At the r2SCAN+rVV10 level, a self-trapped hole (STH) in BiSb3Te6 (No. 8) (remark: no self-trapped carrier was found) shows a trapping energy of 0.00 eV. According to DD-RSH-CAM, silicon incorporated on the gallium sublattice in CuAu-ordered In0.5Ga0.5P (No. 115) has a transition level above valence band (+1/0) of 1.81 eV and a transition level below conduction band (+1/0) of 0.01 eV. At the DFT-r2SCAN level, ilmenite-type ZnTiO3 (R-3) shows an energy above hull of 9 meV/atom, a cohesive energy of 5.59 eV/atom and a density of 5.20 g/cm³. In the lab, it shows a density of 5.16 g/cm³. According to r2SCAN+rVV10, a (001) slab of La6SbP2Se3 (No. 12) (terminated by La over Se) has a work function of 3.01 eV. At the DFT-r2SCAN level, a random solid solution of AgGa0.5Al0.5Se2 (No. 122) shows a volume of 24.7 Å³/atom. At the r2SCAN with HSE06 band edges level, Mn on Zn's site in Cu2ZnSiTe3S (Cm) (in the growth that favours it most) shows a formation energy with Fermi level at valence band top (charge -1) of 1.58 eV. At the DFT-r2SCAN level, an isolated Mg solute atom in nickel disilicide (No. 225) (remark: it replaces Si; with a chemical potential of -0.1 eV for the replaced atom) shows a heat of solution from its element of -0.64 eV. At the r2SCAN with HSE06 band edges level, the bismuth vacancy in bismuth tungstate (No. 41) (at the allowed chemical potentials that minimize its formation energy) (remark: By its imaginary polar vibration the perfect crystal would distort at 0 K, and these numbers are for the undistorted form) shows a formation energy with Fermi level in mid gap of 3.14 eV.